DFT results

r2SCAN+rVV10 predicts that a (111)-oriented surface of LiMoOCl<sub>2</sub>F<sub>3</sub> (C2/m) (remark: perhaps lowered by a distortion) has a surface energy of 0.1 J/m2.
r²SCAN gives K<sub>2</sub>Nb<sub>2</sub>MoSi<sub>6</sub>N<sub>12</sub> (P-62m) a bulk modulus of 152 GPa.
G0W0@r2SCAN, with spin-orbit coupling where it matters, averaged at 300 K, over all directions predicts that CdSiSb2 (I-42d) (start: r²SCAN, carriers: holes) has a mean hole mass by G0W0 of 0.23 mₑ.
Boltzmann equation in r2SCAN gives Mg<sub>2</sub>Pt<sub>3</sub>O<sub>8</sub> (C2/m) (temperature: 300) a mean lattice thermal conductivity in r2SCAN at 300 K of 28.7 W/(m K), a lattice thermal conductivity in its worst direction at 300 K by the Boltzmann equation in r2SCAN of 11.55 W/(m K), a ratio of the best direction's lattice thermal conductivity to the worst's at 300 K by the Boltzmann equation in r2SCAN of 3.53, a mean width of the phonons, as a share of their frequency, at 300 K by the Boltzmann equation in r2SCAN of 1.04 % and a share of the lattice thermal conductivity that is tunnelling between modes at 300 K by the Boltzmann equation in r2SCAN of 0.79 %.